Calculated properties

According to GGA-PBEsol, a single Mg adatom on clean MgO(100) (remark: the same calculation in r2SCAN+rVV10 missed its lab check on metal adatoms) has an adsorption energy from the free atom (negative if bound) of -0.469 eV. At the r²SCAN+rVV10 level, polar orthorhombic (Pca21) Hf0.5Zr0.5O2 with Lu on 18.8% of the cation sites and compensating vacancies on 4.69% of the O sites (stress-free, one quasi-random Hf13Zr13Lu6O61 cell) (remark: the polar phase is strongly distorted) shows a density of 8.434 g/cm³ and an effective polar phonon frequency of 282 cm-1. According to DD-r²SCAN, interstitial Mo in monoclinic HfO2 (P21/c) (net spin 0 μB at charge +6 and 1 μB at charge +5) (remark: an unsure charge correction; the host also self-traps holes; such barriers missed their lab check, and real ones can be far lower) has a classical capture barrier from the configuration-coordinate curves (hole capture at charge +5) of 0.03 eV and a Marcus capture barrier (hole capture at charge +5) of 0.03 eV. According to GGA-PBEsol, a random distribution of N on the C sublattice of TiC (#225) (5.8 defects per 100 lattice sites, i.e. 12% of the C sublattice) has a shortest distance from N to the nearest N of 2.97 Å, a shortest distance from N to the nearest C of 2.99 Å, a shortest distance from N to the nearest Ti of 2.11 Å, a shortest distance from C to the nearest C of 2.99 Å, a shortest distance from C to the nearest Ti of 2.08 Å and a shortest distance from Ti to the nearest Ti of 3.01 Å. According to r²SCAN, I-substituted β-Ga2O3 (C2/m, I on O sites, I/(I+O) = 2.78 at.%, 1.6×10²¹ cm⁻³) (periodic array of neutral dopants, site beside 3 Ga (1 of them tetrahedral), at the undoped r2SCAN lattice, no spin-orbit coupling) (remark: not checked against measurements; forms that distort the whole host were lower; the valence band edge is ill-defined) has a calculated mean energy of the lowest impurity band in the gap (above the valence band edge) of 0.38 eV, a calculated bottom of the lowest impurity band in the gap (above the valence band edge) of 0.13 eV, a calculated top of the lowest impurity band in the gap (above the valence band edge) of 0.63 eV, a filling of the lowest impurity band in the gap of 100 %, a share on I of the lowest impurity band in the gap of 34 % and a share on I's neighbors of the lowest impurity band in the gap of 5 %. According to ωB97M(2)//PBE0-D3(BJ), the gas-phase reaction Fe(CO)4(PEt3) → Fe(CO)4 + PEt3 (remark: this method missed its lab check; far from the other functionals; a ground state's spin is unsure) has a bond dissociation enthalpy at 298 K of 336.1 kJ/mol. According to GGA-PBEsol, the point defect Sb_Ga in corundum-type Ga2O3 (neutral charge state) has an on-site force constant of Sb (softest direction) of 13.6 eV/Å², an on-site force constant of Sb (intermediate direction) of 18.0 eV/Å² and an on-site force constant of Sb (stiffest direction) of 18.0 eV/Å². According to CCSD(T)//ωB97X-D3(BJ), the gas-phase dissociative ionization e⁻ + BH(NH2) → BH⁺ + NH2 + 2 e⁻ (remark: not checked against measurements) has a thermochemical threshold energy at 0 K of 14.67 eV. According to rev-vdW-DF2, the reaction SiCl* → Cl* + Si* on Mo/Si-terminated tetragonal MoSi2(110) (remark: an earlier saddle may be higher) has a Si-Cl distance in the transition state (breaking bond) of 2.66 Å, a magnitude of the transition state's imaginary frequency (rigid slab) of 21 cm-1, a net Bader charge on the adsorbate in the transition state of -0.31 e and a zero-point correction to the forward barrier of -0.02 eV. According to transition-state theory with Eckart tunneling on ωB97M-V//ωB97X-D3(BJ), the gas-phase ligand exchange Ru(CH3)Cp(CO)2 + AlH3 → RuH(CH3)(CO)2 + AlH2Cp (remark: not checked against measurements; in ωB97M-V at 300 °C it's limited by the products' separation, so only an upper bound) has a log10 of the reaction probability per collision (100 °C, high-pressure limit) of -17.3, a log10 of the reaction probability per collision (200 °C, high-pressure limit) of -13.0, a log10 of the reaction probability per collision (300 °C, high-pressure limit) of -10.2 and a log10 of the reaction probability per collision (400 °C, high-pressure limit) of -8.5. According to r²SCAN+rVV10, the reaction Si(nPr)(OMe)3 → Si(nPr)(OMe)2* + OMe* (Si(nPr)(OMe)3 = trimethoxy(propyl)silane) on amorphous Ta2O5 with 4.7 OH per nm² (1.27 nm² cell) (remark: this method missed its lab check on barriers; one patch of a glass that a learned potential made; the slab has a lower form) has an activation barrier (from the adsorbed state) of 0.81 eV and a transition-state energy (relative to the separated reactants) of -0.81 eV. At the r²SCAN level, the F_O–Mg_Al center in corundum (Al2O3) (charge 0, atom: Mg with 5 O at 1.93 to 2.07 Å and 1 F at 1.98 Å, part of the defect) shows a Bader charge of Mg (ground state) of 1.66 e.